Calculated properties

compound & system & functional & result \\
\hline
the first transition state in the aqueous cleavage of the Sc-O bond of ScCl2(H2O)-OSc(OH)2(H2O) (a cluster model of Sc2O3) by H2O2 (keeping its O-O bond) & 3 further explicit waters, etchant at 1 mol/L, a path on which the metal first binds the new group; at this point: Sc-O forms & ωB97M-V/SMD//B3LYP-D4 & Wiberg bond index (WBI) for the Sc-O bond to the departing group 0.40; net atomic charge of the scandium centre from intrinsic atomic orbitals 1.16 e; IAO-derived partial atomic charge on the O being displaced -0.82 e; Wiberg bond order of the Sc–O bond being formed 0.11 \\
first TS of the aqueous ScCl2(H2O)-OSc(OH)2(H2O) + H3PO4 reaction (Sc-O bond breaking, cluster model of Sc2O3) & 3 further explicit waters, etchant at 1 mol/L, a path on which the metal first binds the new group; at this point: Sc-O forms & ωB97M-V/SMD//B3LYP-D4 & Wiberg bond index (WBI) for the Sc-O bond to the departing group 0.57; net atomic charge of the scandium centre from intrinsic atomic orbitals 1.23 e; IAO-derived partial atomic charge on the O being displaced -0.81 e; Wiberg bond order of the Sc–O bond being formed 0.07 \\
Sc(OH)2(H2O)-OSc(OH)2(H2O) cluster model of Sc2O3 at the second transition state of scandium–oxygen bond scission by HF2⁻ in aqueous medium & 3 further explicit waters, etchant at 1 mol/L, a path on which the metal first binds the new group; at this point: Sc-F forms & ωB97M-V/SMD//B3LYP-D4 & Wiberg bond index (WBI) for the Sc-O bond to the departing group 0.47; Wiberg bond order of the Sc–F bond being formed 0.10 \\